YCuMnTe3 (Cmcm) by HSE06 -> computed min. direct gap 0.80 eV
C10H8F3NO (P-1, #2) by HSE06 -> computed min. direct gap 4.03 eV, computed band gap including spin-orbit coupling 4.03 eV
Ba4TeS3 (Cmmm, #65) by HSE06 -> computed min. direct gap 2.56 eV, computed band gap including spin-orbit coupling 2.40 eV, computed lowest direct bandgap including spin-orbit interaction 2.40 eV
PuZrF7 (P21, #4) by r2SCAN -> computed min. direct gap 1.01 eV, computed band gap including spin-orbit coupling 0.85 eV